Computed values

DFT (r2SCAN) predicts that orthorhombic calcium platinum germanide (CaPtGe) (space group Pnma) has a density of 8.69 g/cm³, an energy above competing phases of -19 meV/atom, a cohesive energy of 4.86 eV/atom and a states at Fermi level of 0.41 per eV per atom. DFT (PBE) gives Ra4AuHg2Tl (space group P4/mmm) a density of 8.90 g/cm³, a cohesive energy of 1.80 eV/atom and a states at Fermi level of 0.70 per eV per atom.